Crystal, Space group, System, Functional, Remark, Net moment [μB/atom], lab value
orthorhombic Ga2Ru4MnMg, #71, -, r2SCAN, -, 0.18, -
tetragonal PuOI, #129, -, r2SCAN+D3(BJ), -, 1.67, -
UPt4Au, F-43m, -, PBEsol+SOC, -, 0.15, -
trigonal CrKTeO6, #149, at 5 GPa, r2SCAN, -, 0.11, -
cubic InCo6O8, #225, -, PBEsol+SOC, -, 0.47, -
rhombohedral Fe3Cr5Mn3Si5, #160, +1.5% biaxial strain in the (0001) plane, r2SCAN, doubtful, 1.42, -
tetragonal Ni5Co, #123, +1% biaxial strain in the (001) plane, r2SCAN-L, -, 0.81, -
trigonal Mn3Hg3Se2Te4, #156, -, HSE06, -, 1.25, -
monoclinic MnGeSe4, #12, spins alternating (110) planes, LDA, -, 0.00, -
monoclinic Al7Co2Mn2, #12, -2% biaxial strain in the (001) plane, PBEsol, doubtful: this method may have relaxed the cell to another structure than the given one, 0.00, -
tetragonal Ir6MnTa, #123, spins up-up-down, LDA, -, 0.11, -
rhombohedral Al4Fe2Mn, #166, at 5 GPa, PBEsol, doubtful, 0.00, -
tetragonal Cd4Rh2Mn, #123, on the lattice of MnRh2Ga4, r2SCAN, -, 0.00, -
D019 WCo3, P63/mmc, spins alternating (0001) planes, TM, -, 0.00, -
tetragonal RuAg, #123, -, vdW-DF2, -, 0.00, -
alpha-ferric oxide, #167, at 10 GPa, HSE06, doubtful: the result may owe much to the strain of another method's geometry, 0.40, "Fe2O3 (α (hematite), R-3c) at ambient pressure: saturation moment per atom 0.002 μB (in a saturating field, along perpendicular to [111], weak ferromagnetic moment of canted antiferromagnet)"
tetragonal AuPd3Fe2, #123, spins ferromagnetic, LDA, -, 1.11, -
SrCaFeGeO6, P4/nmm, -, HSE06, -, 0.40, -
trigonal InPd6Gd2, #164, +1.5% uniaxial strain along [0001], r2SCAN, -, 1.60, -
tetragonal CoMo3V4, #123, -, SCAN+rVV10, -, 0.17, -
Bi2FeScO6, P4/mmm, -, OFR2, -, 0.18, -
cubic MgNi7, #225, -0.5% biaxial strain in the (001) plane, WC, doubtful, 0.40, -
CoPd4, I4/mmm, spins parallel, r2SCAN, -, 0.64, -
Fe-langasite Sr3Fe3Si2NbO14, -, spins parallel, OFR2, -, 0.65, -
trigonal ReAg2F6, #164, -, OFR2, -, 0.33, -
tetragonal FeCaO2, #123, -, LDA, -, 0.75, -
Rb2MnCl6, Fm-3m, spins parallel, r2SCAN, -, 0.33, -
tetragonal FeHg, #123, on the lattice of PtFe, LAK, -, 0.00, -
monoclinic Pt2VSSe5, #8, -, optB88-vdW, -, 0.12, -
hexagonal InZnTm, #194, -, HSE06, -, 0.38, -
orthorhombic CoTiSr4O8, #65, -, vdW-DF-C09, -, 0.07, -
PuIn3, Pm-3m, -, LDA, not the ground state, 1.39, -